First-principles data

Q: What does RPBE//rev-vdW-DF2 give for the reaction Ru(dmbd)(CO)3* + O* → Ru(CH3C(CH)C(CH2)CH3)(CO)3* + OH* on Ru(0001) precovered with 7.5 O per nm² (1.59 nm² cell, dmbd: 2,3-dimethylbutadiene) (remark: the clean surface's cell may differ in width)?
A: The transition-state destabilization relative to the clean surface, both energies referenced to the gas (positive = less stable) is 1.77 eV.